Calculated properties

According to r2SCAN, the recoil ejection of O from the surface of α-cristobalite SiO2(101) with 4.9 Si-H per nm² (kick along the outward normal to the O atom, which has 2 O-Si bonds to the surface and lies 1.34 Å below the highest atom, 1.63 nm² cell at 0 K) has a mean length of its O-Si bonds to the surface (before the kick) of 1.62 Å, a net Bader charge of the kicked oxygen atom prior to recoil of -1.61 e and a mean Bader charge ⟨q_Si⟩ of its bonding partners before the recoil of 3.16 e.